{"compound": "ordered Sc2AsSe0.5S0.5", "space_group": "P2/m, #10", "system": "Br_S, substituted fraction x = 1/4", "method": "r²SCAN", "electronic DOS in a window of about ±0.4 eV centered on the Fermi energy [states/eV per atom]": 0.430}
{"compound": "La4SbTe7", "space_group": "P-4m2, #115", "system": "P_Te (site 2 of 5), substituted fraction x = 1/14", "method": "rev-vdW-DF2", "electronic DOS in a window of about ±0.4 eV centered on the Fermi energy [states/eV per atom]": 0.218}
{"compound": "V4Co3Ru", "space_group": "Im-3m, #229", "method": "r2SCAN+rVV10", "electronic DOS in a window of about ±0.4 eV centered on the Fermi energy [states/eV per atom]": 0.748, "spin polarization around the Fermi energy [%]": 64.95, "largest atomic spin magnetic moment [Bohr magnetons]": 1.521}
{"compound": "Ti5Si", "space_group": "R32", "method": "rev-vdW-DF2", "electronic DOS in a window of about ±0.4 eV centered on the Fermi energy [states/eV per atom]": 1.023}
{"compound": "IrRh", "space_group": "R-3m", "system": "Cu substituting for Ir, 1 in 16", "method": "vdW-DF", "electronic DOS in a window of about ±0.4 eV centered on the Fermi energy [states/eV per atom]": 1.158}
{"compound": "FeIr7", "space_group": "I4/mmm, #139", "system": "Ru_Fe, substituted fraction x = 1/4", "method": "HSE", "electronic DOS in a window of about ±0.4 eV centered on the Fermi energy [states/eV per atom]": 0.570, "spin polarization around the Fermi energy [%]": 0.97, "largest atomic spin magnetic moment [Bohr magnetons]": 3.733}
{"compound": "TaMn2Ga", "space_group": "P4/mmm", "system": "Li substituting for Ga, 1 in 8", "method": "r²SCAN", "electronic DOS in a window of about ±0.4 eV centered on the Fermi energy [states/eV per atom]": 0.643, "spin polarization around the Fermi energy [%]": -4.09, "net magnetic moment of the simulation cell (spin only) [Bohr magnetons]": 26.71, "largest atomic spin magnetic moment [Bohr magnetons]": 2.359}
{"compound": "LaPtSb", "space_group": "P6_3mc, #186", "system": "La_i×, cell size N_atoms = 24", "method": "optB88-vdW", "electronic DOS in a window of about ±0.4 eV centered on the Fermi energy [states/eV per atom]": 0.449}
{"compound": "1T-PtSe2", "system": "Y_Pt, substituted fraction x = 1/9", "method": "HSE06+D3(BJ)", "electronic DOS in a window of about ±0.4 eV centered on the Fermi energy [states/eV per atom]": 0.197}
{"compound": "Au5Ag4", "space_group": "I4/mmm, #139", "method": "r²SCAN", "electronic DOS in a window of about ±0.4 eV centered on the Fermi energy [states/eV per atom]": 0.272}
{"compound": "Pd9GaSn2", "space_group": "P4/mmm, #123", "system": "Zn_Pd (site 4 of 4), doped with 11.1% zinc", "method": "optPBE-vdW", "electronic DOS in a window of about ±0.4 eV centered on the Fermi energy [states/eV per atom]": 0.301}
{"compound": "NiAs-type AlP", "system": "Si_P, substituted fraction x = 1/24", "method": "HSE", "electronic DOS in a window of about ±0.4 eV centered on the Fermi energy [states/eV per atom]": 0.132}
{"compound": "Ca2Pt3InAl4", "space_group": "P-4m2, #115", "method": "rev-vdW-DF2", "electronic DOS in a window of about ±0.4 eV centered on the Fermi energy [states/eV per atom]": 0.461}
{"compound": "rock-salt ScSe", "system": "Rh_Sc, substituted fraction x = 1/16", "method": "TM", "electronic DOS in a window of about ±0.4 eV centered on the Fermi energy [states/eV per atom]": 0.572}
{"compound": "Sc4BiSe3", "space_group": "I4/mmm, #139", "method": "SCAN", "electronic DOS in a window of about ±0.4 eV centered on the Fermi energy [states/eV per atom]": 0.583}
{"compound": "Sr2Mg2Zn3CuSi4", "space_group": "Cm, #8", "method": "AM05", "electronic DOS in a window of about ±0.4 eV centered on the Fermi energy [states/eV per atom]": 0.276}
{"compound": "LaSn2Sb", "space_group": "P4/mmm", "system": "Ge substituting for Sb, 1 in 8", "method": "r²SCAN", "electronic DOS in a window of about ±0.4 eV centered on the Fermi energy [states/eV per atom]": 0.576}
{"compound": "Pd3InSn2", "space_group": "Cmcm, #63", "method": "r²SCAN", "electronic DOS in a window of about ±0.4 eV centered on the Fermi energy [states/eV per atom]": 0.435}
{"compound": "La4AgZn3", "space_group": "P4/mmm, #123", "system": "Pd_Ag, substituted fraction x = 1/4", "method": "WC", "electronic DOS in a window of about ±0.4 eV centered on the Fermi energy [states/eV per atom]": 0.955}
{"compound": "HfN", "space_group": "P6_3/mmc, #194", "system": "O_N, substituted fraction x = 1/24", "method": "HSE", "electronic DOS in a window of about ±0.4 eV centered on the Fermi energy [states/eV per atom]": 0.204}
{"compound": "Ti3CoRu2Si3", "space_group": "Amm2", "method": "r²SCAN", "remark": "doubtful: the average over energy may be far from the value at the Fermi level itself, and can even change the other way", "electronic DOS in a window of about ±0.4 eV centered on the Fermi energy [states/eV per atom]": 0.590}
{"compound": "CaIrPtSi2", "space_group": "Cmme, #67", "method": "HISS", "electronic DOS in a window of about ±0.4 eV centered on the Fermi energy [states/eV per atom]": 0.276}
{"compound": "ordered Ta0.75Nb0.25W2", "space_group": "P3m1, #156", "system": "v_W× (site 1 of 8), cell size N_atoms = 36", "method": "HSE", "electronic DOS in a window of about ±0.4 eV centered on the Fermi energy [states/eV per atom]": 0.489}
{"compound": "Y2ZrZn3", "space_group": "P-3m1, #164", "system": "Zr_Zn× (8-fold site), cell size N_atoms = 36", "method": "HSE", "electronic DOS in a window of about ±0.4 eV centered on the Fermi energy [states/eV per atom]": 0.653}
{"compound": "HfFe4Pd", "space_group": "F-43m, #216", "system": "Pd_Hf×, cell size N_atoms = 24", "method": "HSE", "electronic DOS in a window of about ±0.4 eV centered on the Fermi energy [states/eV per atom]": 0.482, "spin polarization around the Fermi energy [%]": -45.07, "net magnetic moment of the simulation cell (spin only) [Bohr magnetons]": 43.43, "largest atomic spin magnetic moment [Bohr magnetons]": 3.016}
{"compound": "Co3Ga2Al", "space_group": "P4/mmm", "system": "neutral Co vacancy (next to 4 Al and 4 Ga), 24-atom cell", "method": "r²SCAN", "remark": "doubtful", "electronic DOS in a window of about ±0.4 eV centered on the Fermi energy [states/eV per atom]": 0.345, "spin polarization around the Fermi energy [%]": 6.56, "net magnetic moment of the simulation cell (spin only) [Bohr magnetons]": 1.752, "largest atomic spin magnetic moment [Bohr magnetons]": 0.962}
{"compound": "Ca2AgGa6Sn", "space_group": "P-4m2, #115", "method": "GGA-PBEsol", "electronic DOS in a window of about ±0.4 eV centered on the Fermi energy [states/eV per atom]": 0.259}
{"compound": "Y4Rh3Au", "space_group": "P4/mmm, #123", "system": "Y_Rh× (site 2 of 2), cell size N_atoms = 32", "method": "r2SCAN+SOC", "electronic DOS in a window of about ±0.4 eV centered on the Fermi energy [states/eV per atom]": 0.584}
{"compound": "TaVW4Mo2", "space_group": "P-4m2", "system": "Nb substituting for Ta, 1 in 4", "method": "BEEF-vdW", "electronic DOS in a window of about ±0.4 eV centered on the Fermi energy [states/eV per atom]": 0.481}
{"compound": "Ti2W2N3", "space_group": "I4/mmm, #139", "method": "optPBE-vdW", "electronic DOS in a window of about ±0.4 eV centered on the Fermi energy [states/eV per atom]": 0.373}
{"compound": "G-phase Ti6Ni7Al16", "system": "v_Ti×, cell size N_atoms = 29", "method": "BEEF-vdW", "electronic DOS in a window of about ±0.4 eV centered on the Fermi energy [states/eV per atom]": 0.503}
{"compound": "MgAg5Ga6", "space_group": "C2/m, #12", "method": "r²SCAN", "electronic DOS in a window of about ±0.4 eV centered on the Fermi energy [states/eV per atom]": 0.306}